DFT results

* bilayer of α-In2Se3 (fourfold side down) on α-In2Se3 (fourfold side up) midway between AcBbA BcCaB and AcBbA CaAbC stacking, under a vertical pressure of 2 GPa, sites lettered from the bottom, anions in capitals: r2SCAN+rVV10 (remark: not checked against measurements; a layer's own planes slip at some shifts, so it may keep its form only by symmetry) energy (enthalpy) relative to AcBbA BcCaB stacking 42.89 meV per unit cell, perpendicular distance between facing atomic planes of neighbouring layers 2.960 Å